Simulation summary

compound, functional, remark, static dielectric constant
amorphous Zr62Nb24Hf14 oxide, DFT-r2SCAN, a learned potential made the glass, 23.2
"amorphous AlLaOxNy (Al:La = 73:27, O:N = 83:17)", DFT-r2SCAN, a learned potential made the glass, 13.8
amorphous Si0.59B0.21Al0.15Ti0.05O1.82, DFT-r2SCAN, a learned potential made the glass, 4.46
amorphous Ge0.44Si0.23Te0.2Se0.13, DFT-r2SCAN, a learned potential made the glass, 17.0
amorphous Al0.83Si0.17O1.585, DFT-r2SCAN, a learned potential made the glass, 7.88
amorphous Ga0.45Sn0.35Zn0.2O1.575, DFT-r2SCAN, a learned potential made the glass, 14.2
amorphous Si37P27B21Al15 oxide, DFT-r2SCAN, a learned potential made the glass, 4.30
amorphous Sn0.42In0.39Mg0.19O1.615, DFT-r2SCAN, a learned potential made the glass, 14.0